Computed values

## Ta3Mo2C4 in R-3m
r2SCAN+rVV10 results
mass density: 12.56 g cm⁻³
decomposition energy (negative if stable): 17 meV/atom
cohesive energy per atom: 8.05 eV/atom
density of states at the Fermi level: 0.37 per eV per atom